Calculated properties

At the r²SCAN+rVV10 level, tetragonal (P42/nmc) ZrO2 with Sn on 6.25% of the cation sites (clamped to the polar phase's (111) plane at +2% biaxial strain, in its own lowest orientation, one quasi-random Zr30Sn2O64 cell) (remark: the tetragonal cell is distorted, and is tetragonal only on average) shows a mean Bader charge on Sn atoms of 2.59 e, a mean Bader charge on Zr atoms of 2.69 e and a mean Bader charge on O atoms of -1.34 e.